Computed values

N₄TaZr₄ [I4/m], (0 0 1) slab
functional: DFT (r2SCAN)
r²SCAN adsorption energy of H: -0.60 eV
E_ads of OH (r2SCAN): -1.856 eV
r2SCAN adsorption energy of H relative to that of OH: 1.26 eV

AsAuK₂ [Cmcm], (1 0 0) slab
functional: DFT (r2SCAN)
r²SCAN adsorption energy of H: 0.80 eV
r²SCAN adsorption energy of O: 0.27 eV
hydrogen adsorption energy minus oxygen adsorption energy with the r2SCAN meta-GGA functional: 0.53 eV

Ga₂Hf₅N₃ [R3̄m], (011̄2) slab
functional: DFT (r2SCAN)
r²SCAN adsorption energy of H: -0.79 eV
r²SCAN adsorption energy of N: -2.00 eV
hydrogen adsorption energy minus nitrogen adsorption energy with the r2SCAN meta-GGA functional: 1.21 eV

In₂OTi₆ [C2/m], (0 0 1) slab
functional: DFT (r2SCAN)
r²SCAN adsorption energy of H: -1.33 eV

Heusler-type Mn₃Si, (1 1 0) slab
functional: DFT (r2SCAN)
r²SCAN adsorption energy of H: -0.96 eV
r²SCAN adsorption energy of S: -2.91 eV
hydrogen adsorption energy minus sulfur adsorption energy with the r2SCAN meta-GGA functional: 1.95 eV

NTaTi [P3m1], (011̄1) slab
functional: DFT (r2SCAN)
r²SCAN adsorption energy of H: -1.32 eV
E_ads of OH (r2SCAN): -2.353 eV
r2SCAN adsorption energy of H relative to that of OH: 1.03 eV

AgLi₂Sn₂ [I4₁/amd], (1 0 1) slab
functional: DFT (r2SCAN)
r²SCAN adsorption energy of H: -0.01 eV
r²SCAN adsorption energy of Cl: -1.42 eV
hydrogen adsorption energy minus chlorine adsorption energy with the r2SCAN meta-GGA functional: 1.41 eV

perovskite CaO₃Rh, (0 1 0) slab
functional: DFT (r2SCAN)
r²SCAN adsorption energy of H: -1.67 eV

Th3P4-type Nd₃Te₄, (2 1 1) slab
functional: DFT (r2SCAN)
r²SCAN adsorption energy of H: -0.61 eV
E_ads of CO (r2SCAN): -2.38 eV
r2SCAN adsorption energy of H relative to that of CO: 1.77 eV

B₆Co₂₁Mn₂ [Fm3̄m], (1 1 1) slab
functional: DFT (r2SCAN)
r²SCAN adsorption energy of H: -0.65 eV
E_ads of CH₃ (r2SCAN): 0.35 eV
r2SCAN adsorption energy of H relative to that of CH₃: -1.00 eV

LaCoNi4 [Cmmm], (001) surface, slab: large
functional: DFT (r2SCAN)
r²SCAN adsorption energy of H: -1.022 eV

D019 Co₃W [P6₃/mmc], (0001) slab
functional: DFT (r2SCAN)
r²SCAN adsorption energy of H: -0.87 eV
r²SCAN adsorption energy of N: -1.15 eV
hydrogen adsorption energy minus nitrogen adsorption energy with the r2SCAN meta-GGA functional: 0.288 eV